Computed values

| Crystal | Space group | Case | Method | Result | experiment |
|---|---|---|---|---|---|
| NaO6V3 | P21/c, No. 14 | - | r2SCAN meta-GGA | volume 10.3 Å³ per atom | - |
| B25N20Pt48 | P-4, No. 81 | - | r2SCAN meta-GGA | formation energy from the elements -0.47 eV atom⁻¹ | - |
| (0001) Ba2IP surface | R-3m, No. 166 | - | r2SCAN meta-GGA | specific surface energy 0.33 J m⁻² | - |
| Ga2Te | P-1, No. 2 | - | r2SCAN+rVV10 | volume 26.2 Å³ per atom | - |
| AgCuO2 | C2/m | double counting: following, bands: pbesol, kelvin: 600 | PBEsol+DMFT at 600 K, paramagnetic | DMFT gap in the paramagnetic phase 0.0 eV; DMFT mass enhancement 1.25; γ per formula unit (DMFT) 8.4 mJ/(mol K²); largest PM-state long-lived site magnetic moment along one axis calculated with DMFT 0.17 μB; largest instantaneous local magnetic moment along one axis from DMFT 0.79 μB | - |
| AsF5 | P63/mmc, No. 194 | - | diffusion Monte Carlo on cohesion (with LDA's fixed nodes, against r2SCAN+rVV10) | DMC correction to the cohesive energy -0.01 eV atom⁻¹ | - |
| Sn2TiW | P-3m1, No. 164 | - | r2SCAN meta-GGA | volume 24.1 Å³ per atom | - |
| GeMgN5Sc3 | Pm, No. 6 | - | r2SCAN meta-GGA | density 4.37 g/cm3; energy relative to the most stable decomposition products 64 meV atom⁻¹; E_coh 5.70 eV atom⁻¹; DOS at E_F 0.04 per eV per atom | - |
| InSi2Sb | I4/mmm | - | r2SCAN+rVV10 | formation energy from the elements 0.24 eV atom⁻¹ | - |
| Ag2AsCuS4 | I-42m, No. 121 | - | r2SCAN+rVV10 | elastic shear modulus 19 GPa; E-modulus 52 GPa | - |
| (1 1 0) O4SiZn2 surface | P4122, No. 91 | - | r2SCAN meta-GGA | specific surface energy 1.16 J m⁻² | - |
| icosahedral boron arsenide (AsB6) | - | - | r2SCAN meta-GGA | density 3.60 g/cm3; energy relative to the most stable decomposition products -180 meV atom⁻¹; E_coh 5.93 eV atom⁻¹ | density 3.583 g/cm³ (boron carbide type, rhombohedral, 300 K, X-ray) |
| Au2RaS2 | I41/amd, No. 141 | light: 405, lifetime: 1, gap: HSE06, bands: semilocal | HSE06, with r2SCAN's spin-orbit correction | calculated energy gap of the cell's light-absorbing material 2.66 eV | - |
| AuGeMn | F-43m, No. 216 | - | r2SCAN meta-GGA | elastic shear modulus 19 GPa; E-modulus 54 GPa | - |
| CrGePd | P-62m, No. 189 | - | r2SCAN meta-GGA | formation energy from the elements -0.29 eV atom⁻¹ | - |
| B6C2F12 | R-3 | - | G0W0@r2SCAN | calculated direct bandgap E_g,dir (G0W0 with SOC) 11.14 eV; calculated energy difference between the lowest direct and fundamental quasiparticle gaps (G₀W₀ including spin–orbit coupling) 0.04 eV | - |